Computed values

K2NiF4-type Sr2SnO4 (I4/mmm, #139), -3% uniaxial strain parallel to [110] by rigid-ion Morse (force field) → elastic strain energy 7.297 meV per atom, uniaxial stress (tension positive) -5.276 GPa
AuVF6 (R-3, #148), +1% uniaxial strain parallel to [0001] by MACE-MPA-0 (machine-learned potential) → elastic strain energy 0.033 meV per atom, uniaxial stress (tension positive) 0.058 GPa
SiC (P3m1, #156), shear strain of +1.5% between the [11-20] and [0001] directions by MACE-MPA-0 (machine-learned potential) → elastic strain energy 1.004 meV per atom, shearing stress (τ) 2.034 GPa
coesite (SiO2) (C2/c), +1% biaxial strain in the (100) plane by SevenNet-0 (machine-learned potential) → elastic strain energy 1.476 meV per atom, avg. in-plane stress (+ = tension) 1.966 GPa
HfSn2SSe5 (P3m1, #156), -0.75% uniaxial strain parallel to [1-100] by PET-OMat-S+D3(BJ) (machine-learned potential) → elastic strain energy 0.413 meV per atom, uniaxial stress (tension positive) -0.719 GPa
Cu3AgIn5 (I-4m2, #119), shear strain of +3% between the [001] and [100] directions by PET-OMat-S (machine-learned potential) → elastic strain energy 0.978 meV per atom, shearing stress (τ) 0.509 GPa
Cu4ZnHgSn2Se6Te2 (Cm, #8), -1.5% uniaxial strain parallel to [010] by PET-OMAD-S (machine-learned potential) → elastic strain energy 0.926 meV per atom, uniaxial stress (tension positive) -0.800 GPa
PbGeSi (P-3m1, #164), (0001) in-plane biaxial strain of +1.2% by PET-MAD-S 1.6 (machine-learned potential) → elastic strain energy 2.414 meV per atom, avg. in-plane stress (+ = tension) 1.201 GPa
K4InBrCl4 (Cm, #8), (001) in-plane biaxial strain of -2.4% by CHGNet 0.3.0 (machine-learned potential) → elastic strain energy 2.967 meV per atom, avg. in-plane stress (+ = tension) -0.601 GPa
CaTcF6 (R-3, #148), (0001) in-plane biaxial strain of -2% by DFT-PBEsol → elastic strain energy 2.088 meV per atom, avg. in-plane stress (+ = tension) -0.805 GPa
PtAu5 (P-62m, #189), -3% uniaxial strain parallel to [1-100] by EAM (force field) → elastic strain energy 5.552 meV per atom, uniaxial stress (tension positive) -3.310 GPa
TaW3 (Immm, #71), (100) in-plane biaxial strain of +3% by EAM (force field) → elastic strain energy 39.88 meV per atom, avg. in-plane stress (+ = tension) 12.61 GPa